First-principles data

With transition-state theory on rev-vdW-DF2//r²SCAN+rVV10, we obtain for the reaction O-H* + Ru(EtCp)2 → O-Ru(EtCp)* + EtCpH (Ru(EtCp)2 = bis(ethylcyclopentadienyl)ruthenium) at a full inhibitor layer of bis(dimethylamino)dimethylsilane (bound by SiMe2(NMe2)2 + H* → SiC4H12N* + C2H7N; 2.1 per nm²) on amorphous SiO2 with 4.1 OH per 100 Å² of surface (lateral cell area 1.45 nm², under 10 Pa of gas) (remark: not checked against measurements; one patch of a glass that a learned potential made; the slab has a lower form; with estimated vibrations) a log10 of the net rate per site in s⁻¹, ignoring competing reactions (150 °C) of -32.9, a log10 of the net rate per site in s⁻¹, ignoring competing reactions (250 °C) of -27.3 and a log10 of the net rate per site in s⁻¹, ignoring competing reactions (350 °C) of -23.4. With transition-state theory on optB88-vdW//r²SCAN+rVV10, we obtain for the reaction Ru(dmbd)(CO)3 → Ru(CO)3* + dmbd* (Ru(dmbd)(CO)3 = tricarbonyl(2,3-dimethylbutadiene)ruthenium) at a full inhibitor layer of trimethoxy(propyl)silane (bound by Si(nPr)(OMe)3 → SiC5H13O2* + CH3O*; 1.7 per nm²), less one molecule per cell, on clean TiN(100) surface (lateral cell area 1.78 nm², under 10 Pa of gas) (remark: not checked against measurements; a by-product's leaving isn't counted; an unconfirmed saddle; its electronic state is in doubt; with estimated vibrations) a log10 of the net rate per site in s⁻¹, ignoring competing reactions (150 °C) of -0.1, a log10 of the net rate per site in s⁻¹, ignoring competing reactions (250 °C) of 1.4 and a log10 of the net rate per site in s⁻¹, ignoring competing reactions (350 °C) of 0.6. With transition-state theory on rev-vdW-DF2//r²SCAN+rVV10, we obtain for the reaction [CH3O3S]* + Mo(CO)6 → [CH3O3S]Mo(CO)5* + CO at a full inhibitor layer of methanesulfonic acid (bound by MeSO3H + OH* → CH3SO3* + H2O; 3.6 per nm²), less one molecule per cell, on amorphous Al2O3 with 7.2 OH per 100 Å² of surface (lateral cell area 1.11 nm², under 10 Pa of gas) (remark: not checked against measurements; one patch of a glass that a learned potential made; the slab has a lower form; with estimated vibrations) a log10 of the net rate per site in s⁻¹, ignoring competing reactions (150 °C) of -11.1, a log10 of the net rate per site in s⁻¹, ignoring competing reactions (250 °C) of -9.0 and a log10 of the net rate per site in s⁻¹, ignoring competing reactions (350 °C) of -7.4. With transition-state theory on optB88-vdW//r²SCAN+rVV10, we obtain for the reaction Mo(NtBu)2(NMe2)2 → Mo(NtBu)(NMe2)2* + NtBu* (Mo(NtBu)2(NMe2)2 = bis(tert-butylimido)bis(dimethylamido)molybdenum) at a full inhibitor layer of 3-hexyne (bound by hexyne → C6H9* + ½ H2; 3.3 per nm²) on bare Mo(110) surface (lateral cell area 1.54 nm², under 10 Pa of gas) (remark: not checked against measurements; from a constrained structure, not a true saddle; its electronic state is in doubt; the final products' energy is unknown; with estimated vibrations) a log10 of the net rate per site in s⁻¹, ignoring competing reactions (150 °C) of -68.9, a log10 of the net rate per site in s⁻¹, ignoring competing reactions (250 °C) of -56.9 and a log10 of the net rate per site in s⁻¹, ignoring competing reactions (350 °C) of -48.8. With transition-state theory on HSE06-D3(BJ)//r²SCAN+rVV10, we obtain for the reaction HfI4 → HfI3* + I* (opening one of the surface's Si-Si bonds) on Si(100)-(2×1) with H-Si-Si-H surface dimers (one H per dimer atom) (lateral cell area 1.18 nm², under 10 Pa of gas) (remark: r2SCAN+rVV10 missed its lab check on sticking probabilities; a lower path may exist; the product can fall back, so it assumes a further step that takes 1 s; with estimated vibrations) a log10 of the net rate per site in s⁻¹, ignoring competing reactions (150 °C) of -28.4, a log10 of the net rate per site in s⁻¹, ignoring competing reactions (250 °C) of -25.8, a log10 of the net rate per site in s⁻¹, ignoring competing reactions (350 °C) of -24.0 and a log10 of the net rate per site in s⁻¹, ignoring competing reactions (450 °C) of -22.7. Calculations on the reaction C6H6N* + H2 → aniline + H* at a full inhibitor layer of aniline (bound by aniline + OH* → C6H6N* + H2O; 3.9 per nm²) on amorphous Ta2O5 with 4.7 OH per 100 Å² of surface (lateral cell area 1.27 nm², under 10 Pa of gas) with transition-state theory on rev-vdW-DF2//r²SCAN+rVV10 (remark: r2SCAN+rVV10 missed its lab check on layers' densities and losses; one patch of a glass that a learned potential made; the loss may only thin the layer; the slab has a lower form) yield a log10 of the net rate per site in s⁻¹, ignoring competing reactions (150 °C) of -12.4, a log10 of the net rate per site in s⁻¹, ignoring competing reactions (250 °C) of -9.6, a log10 of the net rate per site in s⁻¹, ignoring competing reactions (350 °C) of -7.6 and a log10 of the net rate per site in s⁻¹, ignoring competing reactions (450 °C) of -6.2. With transition-state theory on rev-vdW-DF2//r²SCAN+rVV10, we obtain for the reaction [C4H9O3P]H* + Ru(EtCp)2 → [C4H9O3P]Ru(EtCp)* + EtCpH (Ru(EtCp)2 = bis(ethylcyclopentadienyl)ruthenium) at a full inhibitor layer of butylphosphonic acid (bound by BuPO3H2 + OH* → PC4H10O3* + H2O; 3.4 per nm²) on amorphous TiO2 with 4.1 OH per 100 Å² of surface (lateral cell area 1.46 nm², under 10 Pa of gas) (remark: not checked against measurements; one patch of a glass that a learned potential made; with estimated vibrations) a log10 of the net rate per site in s⁻¹, ignoring competing reactions (150 °C) of -25.1, a log10 of the net rate per site in s⁻¹, ignoring competing reactions (250 °C) of -20.7 and a log10 of the net rate per site in s⁻¹, ignoring competing reactions (350 °C) of -17.6. With transition-state theory on optB88-vdW//r²SCAN+rVV10, we obtain for the reaction HfCl4 → HfCl3* + Cl* at a full inhibitor layer of 1,3-dimethylimidazol-2-ylidene (bound by IMe → C5H7N2* + ½ H2; 3.4 per nm²), less one molecule per cell, on bare Cu(111) surface (lateral cell area 1.48 nm², under 10 Pa of gas) (remark: not checked against measurements; the inhibitors move aside, over an unknown barrier; the product can fall back, so it assumes a further step that takes 1 s; with estimated vibrations) a log10 of the net rate per site in s⁻¹, ignoring competing reactions (150 °C) of -2.9, a log10 of the net rate per site in s⁻¹, ignoring competing reactions (250 °C) of -4.7 and a log10 of the net rate per site in s⁻¹, ignoring competing reactions (350 °C) of -5.9. Calculations on the reaction BuSH → SBu* + H* (by S-H scission; BuSH = butanethiol) on CoSi2(111) terminating in a Si-Co-Si sandwich layer, without adsorbates (lateral cell area 1.10 nm², under 10 Pa of gas) with transition-state theory on r²SCAN+rVV10 (remark: this method missed its lab check on sticking probabilities; assumes that the H is carried off) yield a log10 of the net rate per site in s⁻¹, ignoring competing reactions (150 °C) of 4.4, a log10 of the net rate per site in s⁻¹, ignoring competing reactions (250 °C) of 4.4, a log10 of the net rate per site in s⁻¹, ignoring competing reactions (350 °C) of 4.3 and a log10 of the net rate per site in s⁻¹, ignoring competing reactions (450 °C) of 4.3. Calculations on the reaction [CHO2]* + MoCl5 → Cl* + [CHO2]MoCl4 at a full inhibitor layer of HCOOH (bound by HCOOH + NH2* → CHO2* + NH3; 4.3 per nm²) on amorphous Si3N4 with 4.3 NH2 and 4.3 NH per nm² (1.16 nm² cell, gas at 10 Pa) with transition-state theory on HSE06-D3(BJ)//r²SCAN+rVV10 (remark: not checked against measurements; its edge-sharing tetrahedra may be unusually reactive; one patch of a glass that a learned potential made; the slab has a lower form; with estimated vibrations) yield a log10 of the net rate per site in s⁻¹, ignoring competing reactions (250 °C) of -11.7, a log10 of the net rate per site in s⁻¹, ignoring competing reactions (400 °C) of -9.2 and a log10 of the net rate per site in s⁻¹, ignoring competing reactions (550 °C) of -7.6. With transition-state theory on rev-vdW-DF2//r²SCAN+rVV10, we obtain for the reaction O-H* + Ru(tmm)(CO)3 → O-Ru(CO)3(tmm·H)* (Ru(tmm)(CO)3 = tricarbonyl(trimethylenemethane)ruthenium) at a full inhibitor layer of bis(dimethylamino)dimethylsilane (bound by SiMe2(NMe2)2 + H* → SiC4H12N* + C2H7N; 1.7 per nm²), less one molecule per cell, on amorphous HfO2 with 6.7 OH per 100 Å² of surface (lateral cell area 1.19 nm², under 10 Pa of gas) (remark: not checked against measurements; one patch of a glass that a learned potential made; the product can fall back, so it assumes a further step that takes 1 s; with estimated vibrations) a log10 of the net rate per site in s⁻¹, ignoring competing reactions (150 °C) of -12.8, a log10 of the net rate per site in s⁻¹, ignoring competing reactions (250 °C) of -13.1 and a log10 of the net rate per site in s⁻¹, ignoring competing reactions (350 °C) of -13.3. With transition-state theory on optB88-vdW//r²SCAN+rVV10, we obtain for the reaction Ru(tmm)(CO)3 → Ru(tmm)(CO)2* + CO* (Ru(tmm)(CO)3 = tricarbonyl(trimethylenemethane)ruthenium) at a full inhibitor layer of acetylacetone (enol) (bound by Hacac → C5H7O2* + ½ H2; 2.4 per nm²) on bare Pt(111) surface (lateral cell area 1.67 nm², under 10 Pa of gas) (remark: not checked against measurements; a higher saddle may lie on the way; from a constrained structure, not a true saddle; with estimated vibrations) a log10 of the net rate per site in s⁻¹, ignoring competing reactions (150 °C) of -27.8, a log10 of the net rate per site in s⁻¹, ignoring competing reactions (250 °C) of -22.9 and a log10 of the net rate per site in s⁻¹, ignoring competing reactions (350 °C) of -19.5. With transition-state theory on r²SCAN+rVV10, we obtain for the reaction Hf(MeCp)2Me(OMe) → Hf(MeCp)2(OMe)* + Me* (Hf(MeCp)2Me(OMe) = methoxo(methyl)bis(methylcyclopentadienyl)hafnium) at a full inhibitor layer of pyridine (bound by pyridine → C5H4N* + ½ H2; 4.7 per nm²), less one molecule per cell, on bare W(110) surface (lateral cell area 1.48 nm², under 10 Pa of gas) (remark: not checked against measurements; a product has no bond to the surface, and might desorb; the product can fall back, so it assumes a further step that takes 1 s; with estimated vibrations) a log10 of the net rate per site in s⁻¹, ignoring competing reactions (150 °C) of -14.8, a log10 of the net rate per site in s⁻¹, ignoring competing reactions (250 °C) of -14.0 and a log10 of the net rate per site in s⁻¹, ignoring competing reactions (350 °C) of -14.5. With transition-state theory on optB88-vdW//r²SCAN+rVV10, we obtain for the reaction [C6H5N]H* + HfCp(NMe2)3 → [C6H5N]Hf(C5H5)(NMe2)2* + HNMe2 (HfCp(NMe2)3 = (cyclopentadienyl)tris(dimethylamido)hafnium) at a full inhibitor layer of aniline (bound by aniline → C6H6N* + ½ H2; 1.9 per nm²) on bare Ru(0001) surface (lateral cell area 1.57 nm², under 10 Pa of gas) (remark: not checked against measurements; with estimated vibrations) a log10 of the net rate per site in s⁻¹, ignoring competing reactions (150 °C) of -0.9, a log10 of the net rate per site in s⁻¹, ignoring competing reactions (250 °C) of -2.1 and a log10 of the net rate per site in s⁻¹, ignoring competing reactions (350 °C) of -2.8. Calculations on the reaction [C5H13O2Si]* + Ru(tmm)(CO)3 → [C5H13O2Si]Ru(tmm)(CO)2* + CO (Ru(tmm)(CO)3 = tricarbonyl(trimethylenemethane)ruthenium) at a full inhibitor layer of trimethoxy(propyl)silane (bound by Si(nPr)(OMe)3 + H* → SiC5H13O2* + CH4O; 2.0 per nm²), less one molecule per cell, on model native oxide of W: a-WO3, 4.1 OH nm⁻² (lateral cell area 1.46 nm², under 10 Pa of gas) with transition-state theory on r²SCAN+rVV10 (remark: not checked against measurements; an unconfirmed saddle; one patch of a glass that a learned potential made; with estimated vibrations) yield a log10 of the net rate per site in s⁻¹, ignoring competing reactions (150 °C) of -16.1, a log10 of the net rate per site in s⁻¹, ignoring competing reactions (250 °C) of -13.2 and a log10 of the net rate per site in s⁻¹, ignoring competing reactions (350 °C) of -11.2. Calculations on the reaction Ru(tmm)(CO)3 → C7H5O3Ru* + H* (by C-H scission; Ru(tmm)(CO)3 = tricarbonyl(trimethylenemethane)ruthenium) on Cu2O(100) with 5.6×10¹⁴ cm⁻² bridging OH (copper native oxide model) (lateral cell area 1.43 nm², under 10 Pa of gas) with transition-state theory on r²SCAN+rVV10 (remark: this method missed its lab check on sticking probabilities; a by-product's leaving isn't counted; a lower path may exist; the product can fall back, so it assumes a further step that takes 1 s; with estimated vibrations) yield a log10 of the net rate per site in s⁻¹, ignoring competing reactions (150 °C) of -10.7, a log10 of the net rate per site in s⁻¹, ignoring competing reactions (250 °C) of -11.0, a log10 of the net rate per site in s⁻¹, ignoring competing reactions (350 °C) of -11.4 and a log10 of the net rate per site in s⁻¹, ignoring competing reactions (450 °C) of -11.7.